Computed values

Q: What does GGA-PBEsol give for Li2CdGeSe2Te2 (Fmm2, #42) (biaxially strained by +1% in the (010) plane)?
A: The V/N is 27.3 Å³ per atom.

Q: What does GGA-PBEsol give for CaCdZn5Se7 (R3m, #160)?
A: The V/N is 24.5 Å³ per atom.

Q: What does DD-r²SCANH+SOC give for CaBi2S4 (Cmcm, #63)?
A: The calculated direct gap Eg,dir is 0.934 eV.

Task: estimate the r²SCAN result for VZrCN (I4_1md, #109).
Answer: ΔHf -1.06 eV atom⁻¹

Q: What does GGA-PBEsol give for FeCuN (P4/nmm, #129)?
A: The ΔHf is 0.11 eV atom⁻¹.

Q: What does TPSSh give for Cd4SeTe3 (Pm) (-1.5% biaxial strain in the (001) plane)?
A: The calculated bandgap is 1.24 eV.

Q: What does MACE-MPA-0 (machine-learned potential) give for BaIr2B2 (Fddd, #70)?
A: The ΔHf is -0.49 eV atom⁻¹.

Q: What does CAM-B3LYP give for TiSiO4 (Cmmm)?
A: The calculated direct gap Eg,dir is 5.873 eV.

Task: estimate the PBE0 result for ordered Cd0.5Zn0.5SiAs2 (I-4, #82) (biaxially strained by +2% in the (100) plane).
Answer: calculated direct gap Eg,dir 2.114 eV, E_strain 6.283 meV per atom and average of the two in-plane principal stresses (tension taken as positive) 2.165 GPa

Task: estimate the r²SCAN result for SrIrGe2 (R-3m, #166) (biaxially strained by +2.25% in the (0001) plane).
Answer: V/N 21.8 Å³ per atom

Task: estimate the r²SCAN result for ordered Ba0.5Sr0.5PtGe3 (Amm2, #38).
Answer: lowest zone-centre optic mode frequency (negative when imaginary) 82.27 cm^-1

Q: What does GGA-PBEsol give for CdHg3Zn2Se6 (Cm, #8)?
A: The V/N is 26.5 Å³ per atom.

Q: What does GGA-PBEsol give for LiHfIrGe (F-43m, #216)?
A: The CBM effective mass is 0.40 m_0.

Q: What does PBEsol+DMFT give for TiClI3 (P6_3mc, #186) (at a pressure of 6 GPa)?
A: The largest long-lived d-shell local moment in the paramagnetic state is 0.000 Bohr magnetons and the largest instantaneous d-electron local moment is 1.453 Bohr magnetons.

Q: What does MACE-MPA-0 (machine-learned potential) give for Mo2Ru3Ag3 (Amm2, #38)?
A: The V/N is 15.7 Å³ per atom.

Task: estimate the HSE result for germanium ditelluride (P3_121, #152).
Answer: calculated bandgap 0.92 eV
Experiment gives GeTe2 (phase not stated) an optical gap of 0.81 eV (film, annealed at 160 °C, partly crystallised, Tauc plot).

Q: What does HSE give for CuAgCdSnSSe3 (P1, #1)?
A: The CBM effective mass is 0.10 m_0.

Task: estimate the LDA result for Ca2AlTaO6 (Fm-3m, #225).
Answer: V/N 11.0 Å³ per atom

Q: What does GGA-PBEsol give for ordered Mg0.2Cd0.8Te (I-4m2, #119) (biaxially strained by -2% in the (001) plane)?
A: The calculated direct gap Eg,dir is 0.919 eV.

Task: estimate the GGA-PBEsol result for K3MoO3F3 (R3, #146).
Answer: CBM effective mass 2.85 m_0

Task: estimate the AM05 result for CaCdAl4 (F-43m, #216).
Answer: near-Fermi-level density of states (DOS, window half-width ≈ 0.2 eV) 0.493 states/eV per atom

Q: What does optB88-vdW give for Ni3ZnC (Pm-3m, #221) (+1.6% biaxial strain parallel to (001), zero out-of-plane strain)?
A: The near-Fermi-level density of states (DOS, window half-width ≈ 0.2 eV) is 0.975 states/eV per atom, the E_strain is 7.517 meV per atom and the average of the two in-plane principal stresses (tension taken as positive) is 6.686 GPa.

Q: What does HSE give for ordered Na0.5Li0.5SnF3 (R3, #146)?
A: The CBM effective mass is 0.66 m_0.

Q: What does r²SCAN give for HfZrVN3 (P-6m2, #187)?
A: The near-Fermi-level density of states (DOS, window half-width ≈ 0.4 eV) is 0.520 states/eV per atom.

Q: What does PET-MAD-S 1.6 (machine-learned potential) give for Mg3Zn3S4Se2 (P3m1)?
A: The ΔHf is -1.29 eV atom⁻¹.

Q: What does r²SCAN give for CaCoMnGe2 (I-4m2, #119) (remark: doubtful)?
A: The lowest zone-centre optic mode frequency (negative when imaginary) is 118.5 cm^-1.

Q: What does PET-OMAD-S (machine-learned potential) give for ordered Cd0.25Zn0.5Hg0.25Se0.75Te0.25 (Cm, #8)?
A: The V/N is 26.7 Å³ per atom.

Task: estimate the GGA-PBEsol result for ordered GaP0.25As0.75 (I-42m, #121).
Answer: V/N 22.0 Å³ per atom

Q: What does HSE give for InMgF3 (Pm-3m, #221)?
A: The calculated density is 4.739 g cm⁻³, the mean nearest-neighbour (NN) spacing is 2.218 angstrom, the unit cell dimension a is 4.096 angstrom and the Mg-site bond length averaged over the 6 nearest neighbours is 2.048 angstrom.

Q: What does GGA-PBEsol give for ordered In0.4Al0.6As0.4Sb0.6 (R3m, #160) (with the lattice vectors of In2Ga3As2Sb3) (remark: without LO-TO splitting)?
A: The top zone-centre optical mode is 350 cm^-1.

Task: estimate the LDA result for Y4Au3Li (P4/mmm, #123).
Answer: near-Fermi-level density of states (DOS, window half-width ≈ 0.2 eV) 0.723 states/eV per atom

Q: What does mBEEF give for Al3P2As (Imm2, #44) (biaxially strained by +0.5% in the (100) plane)?
A: The E_strain is 0.577 meV per atom and the average of the two in-plane principal stresses (tension taken as positive) is 0.915 GPa.